* amorphous SiO2 with 4.1 OH per nm², etch step (*O)3Si(OH) + HI(g) → (*O)3SiI + H2O(g) (HI replacing OH), at a site where one Si atom starts bonded to O at 1.59, O at 1.61, O at 1.64, O at 1.65 Å, 1.45 nm² cell: ωB97M-V//r2SCAN+rVV10 (remark: not checked against measurements; one patch of a glass that a learned potential made; one site of one small amorphous model; the surface is metastable, as it has a lower form) energy of adsorption before the reaction step (negative if bound) -0.28 eV, reaction energy at infinite separation of both reactants and products 0.71 eV, ΔE_rxn (separated reactants → adsorbed products, before desorption) 0.11 eV, energy of the desorbed gaseous product relative to its adsorbed state 0.60 eV